{"compound": "BaInF3", "space_group": "Pm-3m, no. 221", "method": "SevenNet-0 (machine-learned potential)", "energy of formation [eV/atom]": -2.4}
{"compound": "TiHfSi2O8", "space_group": "I-4m2, no. 119", "method": "GGA-PBEsol", "energy of formation [eV/atom]": -3.1}